First-principles data

We ran MACE-MPA-0 (machine-learned potential) on YIn2Cu3O6 (C2/m) and found that its V/N is 15.0 Å³/atom.
When orthorhombic MnIrSi (#62) is calculated with LDA, the V/N is 13.1 Å³/atom.
When triclinic Hf₆Zr₈ON₁₃ (#2) is calculated with r²SCAN+D3(BJ)-ATM, the electronic density of states near the Fermi level (within about 0.4 eV) is 0.304 states/eV per atom.
We ran PBE on Na2BaMgP2O8 (P-3) and found that its formation enthalpy is -2.59 eV/atom.
We ran PBE on a neutral phosphorus interstitial (Pᵢ) in orthorhombic NbPS (#71) (supercell size: 30 atoms) and found that its electronic density of states near the Fermi level (within about 0.4 eV) is 0.460 states/eV per atom.
We ran r²SCAN+D3(BJ)-ATM on orthorhombic InGaPAs (#25) and found that its calculated largest energy gap near the Fermi level is 0.727 eV and its calculated gap between the highest occupied and lowest unoccupied levels is 0.727 eV.
When an ultrathin sheet of monoclinic VSnS₄ (#10) (1-layer slab) is calculated with PBE+D3(BJ), the average nearest-neighbor distance is 2.415 Å, the geometric thickness (center to center of the outermost atoms) is 2.896 Å, the lattice constant a is 3.427 Å and the unit-cell parameter b is 6.226 Å.
We ran PBEsol on tetragonal WGeSi (#107) and found that its bulk elastic modulus is 212 GPa.
When chalcopyrite CdGeAs₂ is calculated with SevenNet-0+D3(BJ) (machine-learned potential), the formation enthalpy is -0.05 eV/atom. When it is measured, the formation enthalpy is -64.8 kJ/mol.
When the tetragonal Ta₂Si (101) surface (#140) (slab thickness = 9.8 Å) is calculated with PBE, the surface energy per unit area is 2.58 J/m^2.
We ran LDA on the trigonal NiCuIn (11-20) surface (#156) (slab thickness = 8.7 Å) (remark: doubtful: it includes the strain energy of another functional's geometry) and found that its surface energy per unit area is 1.43 J/m^2.
When hexagonal TiCoSi (#189) is calculated with CHGNet 0.3.0 (machine-learned potential), the V/N is 13.1 Å³/atom.